First-principles data

When Cs$_2$Te [Fm-3m, No. 225] is calculated with DFT (r2SCAN), the density ρ is 3.63 g/cm³ and the formation energy ΔE$_{cp}$ relative to the most competing phases is -167 meV atom⁻¹. In the lab, Cs2Te (Pnma) shows a density of 4.3 g/cm³ (pycnometric).
When A15 Nb$_3$Ge is calculated with DFT (r2SCAN), the density ρ is 8.56 g/cm³, the formation energy ΔE$_{cp}$ relative to the most competing phases is 42 meV atom⁻¹, the energy of cohesion is 6.13 eV atom⁻¹ and the total density of states (TDOS) at E$_F$ is 1.34 per eV per atom. Experimentally, Nb3Ge (Pm-3n) has a density of 8.47 g/cm³ (β-W type, X-ray density).
We ran r2SCAN+U on MnPbO$_3$ [Pnma, No. 62] and found that its density ρ is 8.89 g/cm³, its formation energy ΔE$_{cp}$ relative to the most competing phases is 127 meV atom⁻¹ and its total density of states (TDOS) at E$_F$ is 0.29 per eV per atom.
We ran DFT (r2SCAN) on ReSrLi$_3$N$_3$ [R-3, No. 148] and found that its density ρ is 5.76 g/cm³, its formation energy ΔE$_{cp}$ relative to the most competing phases is -32 meV atom⁻¹ and its energy of cohesion is 4.35 eV atom⁻¹.